SnSeTe [P-3m1], -1.5% biaxial strain in the (0001) plane by DFT (LDA) (remark: doubtful: it relaxed to a cell whose proportions differ from the given one's by over 8%) -> wavenumber of the lowest-lying optical phonon at the Brillouin zone centre (negative if imaginary) 25.61 cm-1